DFT results

Q: What does transition-state theory on optB88-vdW//r2SCAN+rVV10 give for the reaction [C4H9S]* + MoO2Cl2 → Cl* + [C4H9S]MoO2Cl at a full inhibitor layer of butanethiol (bound by BuSH → C4H9S* + ½ H2; 5.4 per nm²), less one molecule per cell, on bare Pt(111) (1.67 nm² cell, gas at 10 Pa) (remark: not checked against measurements; from a constrained structure, not a true saddle; the adsorbed precursor is ionized, so this holds only at about one per cell; the products lie above the transition state; the separated products may be too high; the top may be a constrained point on the way into the layer; with estimated vibrations)?
A: The log10 of the net rate per site in s⁻¹, ignoring competing reactions (250 °C) is -8.1, the log10 of the net rate per site in s⁻¹, ignoring competing reactions (400 °C) is -5.0 and the log10 of the net rate per site in s⁻¹, ignoring competing reactions (550 °C) is -3.1.

Task: estimate the DFT-r2SCAN result for an O atom (bonded to 1 In and 2 Ga; 3.41 Å from the defect) at an O vacancy holding one H (charge +1; as H on metal; the missing O was bonded to 1 In, 1 Ga and 2 Zn; nearest metals Ga at 1.9 Å, Zn at 2.0 Å, In at 2.1 Å, Zn at 2.6 Å and Ga at 3.5 Å) in amorphous phase of InGaZnO₄ (270 K/ps quench) (remark: not checked against measurements; a learned potential made the glass; without the cell's charged background, about 0.2 eV higher per unit of positive charge; with the core hole its sign may differ).
Answer: initial-state O 1s binding-energy shift (relative to its element's mean in the defect-free film) -0.31 eV and initial-state O 1s binding-energy shift (relative to the same atom without the defect) -0.23 eV

Q: What does transition-state theory on rev-vdW-DF2//r2SCAN+rVV10 give for the reaction O-H* + HfCl4 → O-HfCl3* + HCl on a-Si₂N₂O (NH₂: 1.7 nm⁻², OH: 3.4 nm⁻², NH: 3.4 nm⁻²) (10 Pa gas pressure, 1.18 nm² cell) (remark: this method missed its lab check on sticking probabilities; includes a surface proton's move; its edge-sharing tetrahedra may be unusually reactive; one patch of a glass that a learned potential made; the saddle may be that of another motion; the slab has a lower form)?
A: The Arrhenius activation energy of the reaction from the adsorbed state (250 °C) is 0.89 eV and the log10 of the rate constant of the reaction from the adsorbed state in s⁻¹ (250 °C) is 4.0.

Q: What does RPBE give for F substituting for Al in an off-center position in Al₃Zr (space group No. 139) (Al on 4d in the ideal crystal, tetragonal D0_23 polymorph) (remark: not checked against measurements)?
A: The formation energy relative to that of F's most stable site (extreme Al-rich limit, where a native defect costs no energy) is 2.54 eV, the formation energy relative to that of F's most stable site (extreme Zr-rich limit, where a native defect costs no energy) is 0.42 eV and the formation energy relative to that of F's most stable site (chemical potentials midway between their two extremes) is 0.91 eV.

Q: What does r2SCAN+rVV10 with PBEsol's Born charges and ε∞ give for anatase-type TiO₂ with Si occupying 2 of the Ti sites in 8 formula units (single SQS, relaxed to zero stress, space group C2/m, ideal anatase axes with a ≤ b, single domain at 0 K and constant strain) (remark: this method missed its lab check)?
A: The permittivity between fields of ±1 MV/cm (along b) is 32.9, the polarization induced by 1 MV/cm (along b) is 2.83 μC/cm² and the energy density stored at 1 MV/cm (along b) is 1.41 J/cm³.

Q: What does ωB97M-V//ωB97X-D3(BJ) give for the gas-phase dissociative electron attachment e⁻ + InMe(tBu) → In(tBu) + CH3⁻ (remark: not checked against measurements)?
A: The thermochemical threshold energy at 0 K is 1.15 eV.

Q: What does r2SCAN+rVV10 give for an adsorbed copper cluster of 6 atoms on single-layer WS₂ (unreacted with the surface) (remark: this method missed its lab check; the flat form isn't level)?
A: The energy of the heaped or upright form less the flat-lying form is -0.25 eV.

Q: What does RPBE give for the Al vacancy on Al-terminated D513 Ni2Al3(0001) (lowest-energy termination, no surface reconstruction) (remark: not checked against measurements; this ideal face wouldn't be stable in equilibrium)?
A: The effective formation energy (against the bulk, stoichiometric crystal at 300 °C) is 1.29 eV.

Task: estimate the RPBE ΔSCF on r2SCAN+rVV10 geometries result for a Ta atom (in Cl4Ta; bonded to 4 Cl, and to 2 Ru of the surface) of the adsorbed product of the step TaCl5 → TaCl4* + Cl* on bare Ru(0001) (coverage 0.99 per nm²) (remark: its lab check passed, but had no case like this; its calibration, in a metal, may not carry over; the product may have lower forms; less sure for a transition metal in a compound).
Answer: core-level Ta 4f7/2 binding energy (from the Fermi level, calibrated to one measured line) 23.93 eV

Task: estimate the r2SCAN+rVV10//rev-vdW-DF2 result for the reaction Pt(Cp)* → Pt(cyclo[CCHCHCHCH])* + H* on Si-terminated PtSi(011) (axes b < a < c) (remark: this method puts whole depositions too far uphill).
Answer: reaction energy (each species adsorbed separately) -0.39 eV

Q: What does rev-vdW-DF2 with HSE06 band edges give for Sb substituting for Si (Sb_Si) in zircon-type HfO₄Si (Δμi = 0 for all elements, relative to the elemental phases) (remark: not converged with the cell's size; not checked against measurements)?
A: The formation energy with Fermi level in mid gap is 7.92 eV and the most stable charge with Fermi level in mid gap is 0.00 e.

Task: estimate the optB88-vdW//rev-vdW-DF2 result for AlHF on the Al/Rh-terminated (110) surface of RhAl (remark: the same calculation in rev-vdW-DF2 missed its lab check; a bond is so stretched that an adsorbate may be little more than its pieces).
Answer: formation energy (against Al(s) and HF(g)) -3.26 eV

Q: What does DFT-r2SCAN give for K interstitial migration in hexagonal GaN (path: the lowest for long-range travel within one plane, charge +1) (remark: a rival form or path lies close; not checked against measurements)?
A: The migration barrier at a hydrostatic volume change of -1.5% is 0.504 eV, the migration barrier at a hydrostatic volume change of +1.5% is 0.505 eV, the migration barrier at +2% biaxial strain in the (001) plane is 0.331 eV, the migration barrier at -1% strain under uniaxial stress along [100] in the most favourable orientation is 0.542 eV and the migration barrier at +1% strain under uniaxial stress along [100] in the most favourable orientation is 0.477 eV.

Task: estimate the LAK on r2SCAN geometries result for an In atom (with a share of the trapped electrons; neighbours O at 2.10, 2.19, 2.32, 2.34 and 2.47 Å; nearest metal In at 2.84 Å; 2.22 Å from the defect) at an O vacancy (charge 0; the missing O was bonded to 4 In; nearest metals In at 2.1 Å, In at 2.2 Å, In at 2.6 Å, In at 2.7 Å and Zn at 3.3 Å) in non-crystalline In-Zn oxide of metal composition In:Zn = 5:1 (remark: such values missed their lab check, which had only other elements; a learned potential made the glass; the structure isn't a minimum in HSE06).
Answer: quadrupole coupling C_Q of ¹¹⁵In -267 MHz and field-gradient asymmetry η 0.83

Task: estimate the r2SCAN molecular dynamics result for the recoil ejection of O from the surface of α-quartz SiO2(0001) with 9.7 geminal silanols per nm² (kick along the outward normal to the O atom, which has 2 O-Si bonds to the surface and lies 1.51 Å below the highest atom, 1.44 nm² cell at 0 K) (remark: not checked against measurements).
Answer: outward kinetic energy left to the O once it has escaped (estimated after a recoil of 12.93 eV) 0.48 eV and outward kinetic energy left to the O once it has escaped (estimated after a recoil of 13.71 eV) 1.49 eV

Q: What does ωB97M-V/SMD//B3LYP-D4 give for peracetic acid (PAA) oxidation of the Si–Si bond of the Si model cluster Si(OH)₂F–SiH₃ in aqueous solution (1 M etchant, +3 explicit H2O, multi-step oxidation) (remark: this method missed its lab check; the change with temperature is unreliable)?
A: The Gibbs energy barrier at 80 °C (largest rise from the reactants or any minimum reached first) is 76.2 kJ/mol and the log10 of the Eyring rate per bond in s⁻¹ (80 °C, 1 mol/L of etchant) is 1.6.

Q: What does r2SCAN+rVV10 give for the reaction Si2H6(g) → Si2H5* + H* (dissociative adsorption) at the two atoms of one dimer (bare Si and bare Si) on clean Si(001)-(2×1) with one subsurface Sn atom just below the reaction site (lateral cell area of 2.36 nm²)?
A: The zero-point correction to the activation barrier (from the adsorbed state) is -0.01 eV, the zero-point correction to the transition-state energy (relative to the separated reactants) is 0.01 eV, the zero-point correction to the adsorption energy before reaction is 0.02 eV and the zero-point correction to the reaction energy (from the separated reactants to the product) is 0.04 eV.

Task: estimate the r2SCAN on r2SCAN+rVV10 geometries result for a freestanding (001)-oriented ZrO₂ thin film 6 cation layers thick, cut from the ferroelectric orthorhombic Pca2_1 phase (polar axis [001], 1 HCl added to each side of the 27 Å² surface cell, positive and negative refer to the as-cut polarization) (remark: not checked against measurements).
Answer: energy of the crystal that it was cut from relative to the bulk monoclinic (P21/c) phase 50.0 meV per cation

Q: What does LDA on r2SCAN+rVV10 geometries give for a free-standing (112̄0)-cut membrane of corundum-structured Al₂O₃ (R3̄c) comprising 6 cationic layers (4.8 × 4.8 × 13.0 Å cell setting, +2% equibiaxial strain, adsorbate-free) (remark: not checked against measurements)?
A: The surface energy (mean of both faces, relative to the equally strained crystal) is 2.37 J/m2, the energy relative to the bulk α (corundum, R-3c) phase without strain is 490.5 meV per cation, the energy of the equally strained crystal that it was cut from relative to the bulk α (corundum, R-3c) phase without strain is 34.6 meV per cation and the magnitude of the difference between its faces' vacuum levels is 0.00 eV.

Q: What does r2SCAN+rVV10 give for a free-standing (010) film of 6 cation layers cut from polar orthorhombic (Pca21) Hf0.5Zr0.5O2 (polar axis c, Hf and Zr in alternate planes, 2×1 cell, bare) (remark: not checked against measurements; the k-mesh can miss a band edge)?
A: The electron affinity (from the bulk band edge, mean of both faces) is 3.82 eV.

Task: estimate the DFT-r2SCAN result for Mo (space group No. 229) (pure shear stress on the (112) plane in the [111̄] direction).
Answer: strain normal to the plane (at 1.4% shear strain) 0.2 %, strain normal to the plane (at 3.5% shear strain) 0.5 %, strain normal to the plane (at 7% shear strain) 1.3 %, strain normal to the plane (at 10.5% shear strain) 2.3 %, strain normal to the plane (at 14% shear strain) 3.3 % and strain normal to the plane (at 17.5% shear strain) 4.3 %

Q: What does PBEsol on HSE06 geometries give for Re on Si's site in diamond cubic Si (space group Fd-3m) (charge 0, spin 1/2, about D2d symmetry, nucleus: Si with 4 Si at 2.35 to 2.36 Å, 3.86 Å from the atom with the most spin, mean of 8 alike) (remark: another electronic state than HSE06's; not a gapped ground state in this method)?
A: The net spin on the atom (in its Voronoi cell) is 0.003 electrons.

Task: estimate the scalar-relativistic Hartree-Fock result for the Y + Xe system (two neutral atoms in free space) (vs. Ecm, classical scattering on the repulsive part of V(r), lowest state found) (remark: not checked against measurements).
Answer: momentum-transfer cross section (at 100 eV) 6.26 Å², momentum-transfer cross section (at 300 eV) 3.70 Å², momentum-transfer cross section (at 1000 eV) 1.93 Å² and momentum-transfer cross section (at 3000 eV) 1.02 Å²

Q: What does ωB97M-V/C-PCM//B3LYP-D4 give for hydrolytic cleavage of the silicon–oxygen bond of the SiO₂ model compound Si(OH)₂F-OSi(OH)₃ by H₃O⁺ in aqueous acid (3 added explicit waters, c(etchant) = 1 mol/L, along the associative path) (remark: this method missed its lab check; the change with temperature is unreliable; probably too high, as the hydronium must stay beside the bond)?
A: The log10 of the Eyring rate per bond in s⁻¹ (80 °C, 1 mol/L of etchant) is -1.8 and the log10 of the Eyring rate per bond in s⁻¹ (160 °C, 1 mol/L of etchant) is -1.4.

Task: estimate the r2SCAN+rVV10 result for an inhibitor layer of diethyl disulfide (bound by Et2S2 → Et2S2*) on amorphous HfO2 with 6.7 OH per nm² (1.19 nm² cell) (remark: this method missed its lab check on layers' densities and losses; one more molecule would fit; one patch of a glass that a learned potential made; this layer may not form).
Answer: reaction energy per added molecule (from 0 to 0.8 per nm²) -1.25 eV and reaction energy per added molecule (from 0.8 to 1.7 per nm²) -0.66 eV

Task: estimate the scalar-relativistic r2SCAN result for an isolated pair of neutral C and Na atoms (lowest electronic state found, classical scattering by the repulsive part of the potential, C striking Na at rest, by laboratory energy) (remark: not checked against measurements).
Answer: nuclear stopping cross section (at 152 eV) 104 eV Å², nuclear stopping cross section (at 457 eV) 159 eV Å², nuclear stopping cross section (at 1522 eV) 216 eV Å² and nuclear stopping cross section (at 4567 eV) 217 eV Å²

Q: What does rev-vdW-DF2 give for CH₂CHCH₂_ads on iridium (111)?
A: The net Bader charge on the adsorbate is -0.02 e, the work function change on adsorption (one adsorbate per 1.03 nm²) is -0.79 eV and the highest harmonic wavenumber of the adsorbate is 3077 cm-1.

Task: estimate the r2SCAN+rVV10 result for pseudomorphic V on monolayer WS2 (1 monolayer).
Answer: work function 3.90 eV, shortest distance from the first layer to substrate S 2.30 Å, Bader charge per atom of the first layer 0.72 e, magnitude of the top layer's Hirshfeld spin moment per atom 2.26 μB and top layer's d-band centre relative to the Fermi level 0.33 eV

Task: estimate the rev-vdW-DF2 result for an ordered monolayer of the thiol C8H18S (R-SH → RS* + H*, R = octyl, H* on a surface anion) on bare rutile SnO2(110) (4.66 × 10¹⁴ molecules/cm², 2 per cell) (remark: this kind of calculation missed its lab check; sensitive to the slab's thickness; such tilts were far too large; the slab's gap closes, so charge may pass between its sides).
Answer: mean tilt of the tails from the surface normal 29.5 degrees

Task: estimate the transition-state theory on r2SCAN+rVV10 result for RuO4 adsorbed on a full inhibitor layer of pyrrole (bound by pyrrole → C4H4N* + ½ H2; 3.9 per nm²) on bare TiN(100) slab (slab cell with a surface area of 1.78 nm²) (remark: not checked against measurements; the inhibitors move aside, over an unknown barrier; with estimated vibrations).
Answer: Arrhenius activation energy of molecular desorption (250 °C) 5.45 eV, log10 of the prefactor of molecular desorption in s⁻¹ (250 °C) 17.8, log10 of the rate constant of molecular desorption in s⁻¹ (150 °C) -47.2, log10 of the rate constant of molecular desorption in s⁻¹ (250 °C) -34.8 and log10 of the rate constant of molecular desorption in s⁻¹ (350 °C) -26.3

Task: estimate the rev-vdW-DF2 result for atomic Ta surface species on the Al-terminated (110) face of Al₃Ta (remark: this method missed its lab check).
Answer: formation energy (against Ta(s)) 2.20 eV

Task: estimate the DFT-HSE06 result for H_i in a-In-Zn-O (In:Zn = 1:2) (156-atom supercell, sample 1) (remark: a learned potential made the glass; the activation energy is too high, to judge by measurements).
Answer: long-range migration barrier from the deepest site (charge +1) 1.22 eV